DFT results

Task: estimate the DFT (r2SCAN) result for Cd3S3TeZn (Cm) (remark: doubtful).
Answer: hole effective mass m_h* harmonically averaged over directions 0.351 m_0

Q: What does TASK give for ThNI (P4/nmm) (remark: doubtful)?
A: The hole effective mass m_h* harmonically averaged over directions is 1.071 m_0.

Q: What does MN15-L give for AgCa2ScTe4 (P2/m)?
A: The hole effective mass m_h* harmonically averaged over directions is 0.427 m_0.

Q: What does v2-sregTM give for Br2Cl4Cs2Te (I4/mmm)?
A: The hole effective mass m_h* harmonically averaged over directions is 1.730 m_0.

Q: What does DFT (r2SCAN) give for GeSb4SnTe8 (C2/m)?
A: The hole effective mass m_h* harmonically averaged over directions is 0.083 m_0.

Q: What does rVV10 give for SeTe3Zn4 (I4mm)?
A: The hole effective mass m_h* harmonically averaged over directions is 0.260 m_0, the G_VRH is 13.81 GPa, the E_VRH is 34.83 GPa, the highest phonon frequency at q = 0 for the cell used in the calculation is 211.2 1/cm, the energy of mixing ΔE_mix (reference states: ZnTe and ZnSe, both in space group P4/nmm) is 5.375 meV per atom and the Poisson's ratio ν_H in the Hill approximation is 0.261.

Q: What does DFT (r2SCAN) give for H2O6P2Zr (P-3) (remark: doubtful)?
A: The hole effective mass m_h* harmonically averaged over directions is 3.080 m_0.

Task: estimate the DFT (PBEsol) result for Cs2CaClI3 (Immm) (remark: doubtful).
Answer: hole effective mass m_h* harmonically averaged over directions 1.420 m_0

Q: What does DFT (PBEsol) give for LaS4Tl5 (C2/m)?
A: The hole effective mass m_h* harmonically averaged over directions is 0.335 m_0, the G_VRH is 11.89 GPa, the E_VRH is 30.16 GPa, the Poisson's ratio ν_H in the Hill approximation is 0.269 and the v_L (polycrystal) is 2.251 km/s.

Task: estimate the DFT (r2SCAN) result for Ga3InO8Pb2 (R-3m).
Answer: hole effective mass m_h* harmonically averaged over directions 0.980 m_0 and energy of mixing ΔE_mix (reference states: PbIn2O4 and PbGa2O4, both in space group Fd-3m) -19.58 meV per atom

Task: estimate the DFT (PBEsol) result for IrSeSn (P21/c).
Answer: hole effective mass m_h* harmonically averaged over directions 0.321 m_0, G_VRH 76.92 GPa, E_VRH 193.9 GPa, Poisson's ratio ν_H in the Hill approximation 0.260 and v_L (polycrystal) 4.693 km/s

Q: What does DFT (r2SCAN) give for SSe2TeZn4 (I-42m)?
A: The hole effective mass m_h* harmonically averaged over directions is 0.340 m_0, the G_VRH is 30.78 GPa, the E_VRH is 79.67 GPa, the elastic stiffness coefficient c11 is 90.08 GPa, the elastic stiffness coefficient c12 is 51.36 GPa and the elastic stiffness coefficient c13 is 51.93 GPa.

Q: What does DFT (r2SCAN) give for Ag2Al2SSe3 (C2) (remark: doubtful)?
A: The hole effective mass m_h* harmonically averaged over directions is 0.592 m_0.

Task: estimate the rVV10 result for a free-standing 2D crystal of Ga2InTe3 (Cm) (2 layers thick).
Answer: hole effective mass m_h* harmonically averaged over directions 0.884 m_0

Task: estimate the r2SCAN+D3(BJ) result for Bi2GaIn2SbSe9 (Cm).
Answer: hole effective mass m_h* harmonically averaged over directions 0.402 m_0

Task: estimate the DFT (r2SCAN) result for Sc3Ga5N8 (I-4m2).
Answer: hole effective mass m_h* harmonically averaged over directions 1.516 m_0, optical transition energy (median) 6.510 eV and energy of mixing ΔE_mix (reference states: ScN and GaN, both in space group F-43m) 82.03 meV per atom